Simulation summary

Calculations on zinc-blende GaSb in F-43m with GGA-PBE yield a lattice constant a of 6.211 angstrom, a mass density of 5.308 g/cm³ and a mean nearest-neighbor separation of 2.690 angstrom. In experiments on GaSb (F-43m), a = 6.095 Å (zincblende) and the density is 5610 kg/m³ (zincblende, 298 K).